Simulation summary

At the SevenNet-0 (machine-learned potential) level, monoclinic Cu$_6$MnRh$_2$ (space group C2/m) shows a bulk modulus of 135 GPa.
According to PBEsol, rhombohedral AlBP$_2$ (space group R3m) has a bulk modulus of 109 GPa.